Computed values

free-standing HfO2 slab (parent phase: polar orthorhombic Pca21, orientation: (001), cation layers: 6), polarization along c, per 26 Å² cell: 1 H2O on each side, 1 H⁺ removed from the positive side and added to the negative side / r2SCAN+rVV10 (remark: not checked against measurements; sensitive to the arrangement of H) / vacuum level difference between the polar faces (positive minus negative): 1.23 eV